crystal; space group; case; method; remark; result
wurtzite gallium mononitride; -; (F_N + V_Ga) complex, defect charge of -1; r2SCAN; -; "mean Bader charge on 2 N atoms at 3.9 Å from the defect centre -1.61 e; mean Bader charge on 2 Ga atoms at 4.1 Å from the defect centre 1.61 e"
wurtzite AlN; P63mc; Si on Al's site, charge -1, atom: N with 1 Si at 1.80 Å and 3 Al at 1.86 to 1.98 Å, 1.8 Å from the defect; r2SCAN; -; "net Bader charge on N in the ground state -2.38 e; change in N Bader charge relative to the perfect crystal 0.02 e"
OH-terminated α-quartz SiO₂(0001) with 9.7 OH nm⁻² as geminal silanols; -; "N atom (in C8H26N4Sn; bonded to 2 C and Sn; one of 2 alike) of reacted Sn(NMe2)4 (turned into C8H26N4Sn (with H2 from the slab, on O)), coverage = 0.70/nm2"; r2SCAN on r2SCAN+rVV10 geometries; other products may be lower; "net Bader charge of the nitrogen atom in the ground state -1.34 e; Bader charge on N in the core-hole state, including the charge of the hole -1.21 e; Bader electrons gained by the adsorbate upon core-hole creation (overestimates the charge transfer) 0.11; max–min spread in initial-state N 1s chemical shifts among like atoms 0.11 eV"
pristine RuAl (110) facet; -; "N atom (bonded to 2 C and Ti; N-C 1.45 Å, N-Ti 1.99 Å) of intact adsorbed Ti(NMe2)4, coverage = 1.00/nm2"; r2SCAN on r2SCAN+rVV10 geometries; "the hole is probably overscreened in this small cell; a charge-transfer final state, so the main line may lie higher"; "Bader charge on N in the core-hole state, including the charge of the hole -1.17 e; Bader electrons gained by the adsorbate upon core-hole creation (overestimates the charge transfer) 0.73"
HfO₂(001) (monoclinic, aminated, 3.8 bridging NH₂ + 3.8 bridging OH per nm²); -; "N atom (bonded to 2 H and C, and to Hf of the surface; donating an H bond to O) of intact adsorbed aniline, coverage = 0.95/nm2"; r2SCAN on r2SCAN+rVV10 geometries; the surface is metastable, as it has a lower form; "net Bader charge of the nitrogen atom in the ground state -1.33 e; Bader charge on N in the core-hole state, including the charge of the hole -1.31 e; Bader electrons gained by the adsorbate upon core-hole creation (overestimates the charge transfer) 0.16"
β-trisilicon tetranitride; P6₃/m; P_Si, charge +1, atom: N with 1 P at 1.65 Å and 2 Si at 1.78 Å, 1.7 Å from the defect; r2SCAN; -; "net Bader charge on N in the ground state -2.23 e; change in N Bader charge relative to the perfect crystal 0.08 e"
Ru(0001) (clean surface); -; N atom (bonded to 2 C and Hf) of intact adsorbed Hf(NEtMe)4, coverage = 0.63/nm2; r2SCAN on r2SCAN+rVV10 geometries; -; net Bader charge of the nitrogen atom in the ground state -1.28 e
Rh(111) (clean surface); -; "N atom (in H3N2; bonded to 2 H and N, and to Rh of the surface) of the adsorbed product of the step N2H4 → NHNH2* + H* (N2H4 dissociates at a bond to H), coverage = 1.01/nm2"; r2SCAN on r2SCAN+rVV10 geometries; the product may have lower forms; "net Bader charge of the nitrogen atom in the ground state -0.78 e; Bader charge on N in the core-hole state, including the charge of the hole -0.97 e; Bader electrons gained by the adsorbate upon core-hole creation (overestimates the charge transfer) 0.64"